Q: What does r²SCAN give for UCm₆O₁₂ (R3̄)?
A: The calculated electronic band gap Eg with SOC included is 0.39 eV.

Task: estimate the r2SCAN+rVV10 result for Ga3AsTe3 (Cm).
Answer: calculated electronic band gap Eg with SOC included 0.00 eV

Q: What does r²SCAN give for Sr₆Au₅ intermetallic (Immm)?
A: The calculated electronic band gap Eg with SOC included is 0.00 eV.

Q: What does r2SCAN+rVV10 give for Ag₂SnTe₃ (silver tin telluride) (Fdd2)?
A: The calculated electronic band gap Eg with SOC included is 0.00 eV.
In the lab, Ag2SnTe3 (phase not stated) shows a band gap of 0.08 eV (electrical).